DFT results

compound & space group & system & theory & result \\
\hline
Zr2HfNbSe8 & C2/m & -1% biaxial strain in the (100) plane & optB86b-vdW & near-Fermi-level density of states (DOS, window half-width ≈ 0.4 eV) 0.352 states/eV per atom \\
Zr8Fe3Ge & P422 & - & r2SCAN meta-GGA & near-Fermi-level density of states (DOS, window half-width ≈ 0.4 eV) 1.111 states/eV per atom; spin polarisation near the Fermi level -9.72 %; largest local magnetic moment (spin contribution) 2.330 Bohr magnetons \\